the gas-phase protolysis ReCl5 + (CH3)2NNH2 → Re(CH3N(CH3)NH)Cl4 + HCl; ωB97X-D3(BJ); length of the newly formed Re–N bond in the first product: 1.96 Å; MBO(Re–N) for the new bond in the first product: 1.51; partial atomic charge (Hirshfeld) on Re in product 1: 0.46 e; r_H–Cl (new bond in product 2): 1.28 Å; MBO of the newly formed H–Cl bond in product 2: 0.99